Calculated properties

| Formula | Space group | System | Functional | Remark | Result |
|---|---|---|---|---|---|
| Cu₃MnNi₂Pd₂ | #123 | superlattice period 2 + 2 | DFT (PBEsol) | not the ground state | mass density 9.870 g/cm3; mean nearest-neighbor separation 2.520 Å; cell parameter a 3.767 Å; cell length c 13.66 Å; average distance between Pd and its 8 nearest neighbours 2.632 Å; average distance between Ni and its 8 nearest neighbours 2.455 Å |
| CCrHfN | #51 | superlattice period 2 + 2 | GAM | - | magnetic moment 0.62 μ_B/atom |
| BaCa₂CdInZn₂ | #160 | superlattice period 1 + 1 | r2SCAN meta-GGA | - | DOS within ~0.4 eV of E_F 0.609 states/eV per atom |
| Mo₂PtRuSi₂ | #14 | superlattice period 2 + 2 | HSE06 hybrid DFT | - | ΔH_f -0.52 eV per atom |
| Rb2Al2BiAsH2 | Pm | 1 + 1 superlattice | PET-MAD-S 1.6+D3(BJ) (machine-learned potential) | - | ΔH_f -0.45 eV per atom |
| Hf2OsIn3 | P63/mmc | - | DFT-LDA | - | calculated bandgap energy 0.00 eV |
| RbCN | R3m | - | r2SCAN meta-GGA | - | volume per atom 21.7 Å^3/atom |
| CoFe₄Ir₇ | #65 | - | MACE-MPA-0 (machine-learned potential) | not the ground state | ΔH_f -0.01 eV per atom |
| C₄Fe₂LaY | #1 | superlattice period 1 + 1 | HSE06 hybrid DFT | - | DOS within ~0.4 eV of E_F 0.224 states/eV per atom; spin polarization P close to the Fermi level -20.88 %; maximum spin magnetic moment on a single atom 2.001 μ_B |
| HfTiBr3Cl3 | P31m | 3 + 3 superlattice | rev-vdW-DF2 | doubtful: differences from other cells or methods may come from unequal k-meshes, smearings or other settings | DOS within ~0.4 eV of E_F 0.557 states/eV per atom; spin polarization P close to the Fermi level 37.41 %; maximum spin magnetic moment on a single atom 0.351 μ_B |
| NiTa | #51 | - | HSE06 hybrid DFT | - | volume per atom 14.0 Å^3/atom |
| GeHfO₈Zr₂ | #2 | superlattice period 2 + 2 | DFT (PBEsol) | - | median photon energy hν for optical transitions 8.347 eV |